Simulation summary

We ran PBE+D3(BJ) on Bi2Sb2Se3S3 [Cm] and found that its mean distance from S to its 3 nearest neighbours is 2.776 Å.